Compound, Space group, System, Functional, Remark, Isotropic ⁷⁷Se hyperfine coupling a [MHz], Axial ⁷⁷Se hyperfine coupling b (A∥ = a + 2b) [MHz]
diamond cubic Si, Fd-3m, "Pt on Si's site next to Se on Si's site, charge 0, spin 1, about C3v symmetry, nucleus: Se with 3 Si at 2.42 Å and 1 Pt at 2.50 Å, part of the defect, 2.5 Å from the atom with the most spin", HSE, "the ground state is unsure; sensitive to the k-mesh; rough, as it's sensitive to the k-mesh; the isotropic part lacks core polarization; in a test radical the isotropic part was over 25% off the all-electron value", -33.3, -2.97